DFT results

SnPtS2Se2 (C2, monoclinic)
functional: TM
remark: doubtful: it includes the strain energy of another functional's geometry
ΔH_f: -0.2 eV per atom

Ni2GaAl (P63/mmc, hexagonal)
functional: vdW-DF2
ΔH_f: -0.4 eV per atom

BaTiN2 (P4/nmm, tetragonal)
functional: DFT-LDA
bulk modulus B: 124 GPa

In3Ga2P4Sb (Cm, monoclinic), applied [100]–[010] shear of +1.5%
functional: HSE06 hybrid DFT
calculated min. direct gap: 1.173 eV
ΔE vs. the undeformed cell: 0.535 meV/atom
tangential stress: 0.455 GPa

PbHg2ZnTe4 (Pmm2)
functional: PET-MAD-S 1.6+D3(BJ) (machine-learned potential)
atomic volume: 35 Å³/atom

Zn2PbO4 (Cmmm)
functional: HSE06 hybrid DFT
ΔH_f: -1.2 eV per atom

Mg2Hg3Zn3Te8 (P3m1, trigonal)
functional: GGA-PBEsol
ΔH_f: -0.4 eV per atom

Zn3AgCu2 (P4/mmm, tetragonal)
functional: r²SCAN+SOC
ΔH_f: -0.1 eV per atom

ZnAg (P-3m1, trigonal)
functional: r2SCAN meta-GGA
theoretical density: 9.127 g/cm³
mean nearest-neighbour (NN) spacing: 2.698 Å
lattice parameter along the a axis: 2.864 Å
c lattice constant: 8.873 Å
average distance from the Zn site to its 12 nearest neighbors: 2.781 Å

LaAuSn (P63mc, hexagonal), under biaxial strain of +1% in the (0001) plane
functional: PET-OMat-S (machine-learned potential)
atomic volume: 27 Å³/atom

Cs2MgCl4 (I4/mmm, tetragonal)
functional: BEEF-vdW
calculated VBM–CBM gap: 4.7 eV

Y2S2Te (P-3m1, trigonal)
functional: GGA-PBEsol
bulk modulus B: 66 GPa

In4AlAs5 (I-4)
functional: AK13
electron effective mass m*: 0.08 m0

Hf2ZrTiS8 (Pm, monoclinic)
functional: rVV10
atomic volume: 22 Å³/atom

Ga7N3SbAs3 (R3, rhombohedral)
functional: HSE06 hybrid DFT
Ga7N3As4–Ga7N3Sb4 mixing energy (R3 endmembers as reference): 15.48 meV/atom

Ca6ZrS8 (Fm-3m, cubic)
functional: GGA-PBEsol
remark: without LO-TO splitting
highest Γ-point phonon frequency: 299 cm-1